Computed values

CaAu2SnGe [P4/nmm] by DFT-r2SCAN → dip position in the reflection spectrum 600 nm, R at the reflectance dip 40 %
K3HSe2O8 (tripotassium hydrogen diselenate) [C2/c] by r2SCAN shifted to the HSE06 gap → direct absorption onset at α = 1 μm⁻¹ 6.54 eV, calculated excess of the optical onset over the energy gap 0.62 eV, direct absorption onset at α = 10 μm⁻¹ 7.12 eV, optical absorption coefficient for vertical transitions at a wavelength of 589 nm 0.00 per μm, η_max of an ideal 0.5 μm thick solar cell (direct transitions only) 0.0 %
CuRu2(P2O7)2 [P-1] by DFT-r2SCAN → average net Bader charge per Cu atom 0.88 e, average net Bader charge per Ru atom 1.86 e, average net Bader charge per P atom 3.88 e, average net Bader charge per O atom -1.44 e
Li4ErY3Se8 [R-3m] by DFT-r2SCAN → basal-plane hole effective mass 1.9 m0, hole effective mass along c 0.36 m0
Hf3Mo2Zn [Cmmm] by DFT-r2SCAN → bandgap calculated with spin–orbit coupling (SOC) 0.00 eV
La2Pt4Ge3As [P-4m2] by DFT-r2SCAN → 4p-projected local density of states at the Fermi level per eV per arsenic atom 0.30
Pb4O2SCl2 [C2/m] by r2SCAN+rVV10 → calculated E_g^dir (with SOC) 1.81 eV
La2Cu3InGe4 [P-4m2] by DFT-r2SCAN → free-carrier plasma frequency 2.76 eV, root mean square (RMS) electron velocity on the Fermi surface 5.81 ×10⁵ m/s, electrical resistivity times electron MFP 43.5 ×10⁻¹⁶ Ω m², minimum unscreened plasma frequency 1.41 eV, largest principal plasma frequency 3.23 eV, resistivity scaling figure of merit ρλ for the best axis 32.8 ×10⁻¹⁶ Ω m²
CaBi [C2/m] by r2SCAN+rVV10 → density of electronic states at ε_F 0.20 per eV per atom
Ca6Au5As [Immm] by DFT-r2SCAN → N(E_F) including spin-orbit coupling 0.43 per eV per atom
Zr3Fe2In3 [P-62m] by DFT-r2SCAN → magnetic moment at the Zr site -0.40 μ_B, magnetic moment at the Fe site 2.27 μ_B
C14H28Al4B2Br14N4 [P-1] by r2SCAN+rVV10 → boron 2p occupation number per atom 2.2, normalized first moment of the occupied B 2p projected density of states about the VBM -4.87 eV, carbon 2p occupation number per atom 2.9, normalized first moment of the occupied C 2p projected density of states about the VBM -4.98 eV, bromine 4p occupation number per atom 5.4, normalized first moment of the occupied Br 4p projected density of states about the VBM -1.86 eV
CaCo4B4 [P4_2/n] by DFT-r2SCAN → normalized volume derivative of the magnetic moment, (V/M)(dM/dV) 6.88, B 204 GPa
La6RhIn3 [Pnnm] by DFT-r2SCAN → enthalpy of formation -0.5 eV/atom
TlCoF4 [C2/c] by DFT-HSE06 → calculated electronic band gap 2.8 eV
K2AgSnF8 [P-1] by DFT-HSE06 → calculated electronic band gap 3.0 eV
SrYSi3 [Cmcm] by DFT-r2SCAN → EFG V_zz (Sr) -1.62 ×10²¹ V/m², EFG asymmetry parameter η at the Sr site 0.03, abs(C_Q) for Sr 12.0 MHz, maximum strontium nuclear quadrupole resonance (NQR) frequency 2.00 MHz, EFG V_zz (Y) 0.43 ×10²¹ V/m², EFG asymmetry parameter η at the Y site 0.05
Pt3Ga5Si [C2/c] by DFT-r2SCAN → K_0 140 GPa
LaOTeSe2 [P4/nmm] by DFT-HSE06 → bandgap calculated with spin–orbit coupling (SOC) 0.00 eV
Tl2InGaCl6 [R-3] by r2SCAN+rVV10 → d_NN(In–Cl) 2.52 Å, d_NN(Ga–Cl) 2.88 Å, d_NN(Tl–Cl) 3.21 Å
BaAuAl2 [R-3m] by DFT-r2SCAN → density of electronic states at ε_F 0.43 per eV per atom
YMnSi2 [P21/m] by DFT-r2SCAN → density of electronic states at ε_F 0.40 per eV per atom
RhV3S8 [C2] by DFT-HSE06 → calculated electronic band gap 0.5 eV
MgCu3P2 [C2/m] by DFT-r2SCAN → ε_1 at 633 nm 11, imaginary dielectric function ε_2(633 nm) 13